{"compound": "Ruddlesden-Popper Sr4Ti3O10 with 4 Pb for Sr in 2 formula units", "system": "lowest arrangement found, stress-free, space group P1, the ideal Ruddlesden-Popper cell's axes a ≤ b", "method": "r²SCAN+rVV10", "remark": "not checked against measurements; its symmetry isn't settled; includes local shifts around the defects", "mean Ti polar displacement along the a axis [Å]": 0.000, "average polar displacement of Ti along b [Å]": 0.038, "site-averaged Ti polar displacement δc [Å]": 0.002}
{"compound": "8-formula-unit CaTiO3 perovskite supercell with 1 Zn substituted for Ti and 2 La for Ca", "system": "lowest-energy config. found, stress = 0, SG P1, pseudocubic a ≤ b ≤ c", "method": "DFT-PBEsol", "remark": "not checked against measurements; the perovskite cell's tilts and polarity may come from its cation order; includes local shifts around the defects", "mean Ti polar displacement along the a axis [Å]": 0.001, "average polar displacement of Ti along b [Å]": 0.009, "site-averaged Ti polar displacement δc [Å]": 0.066}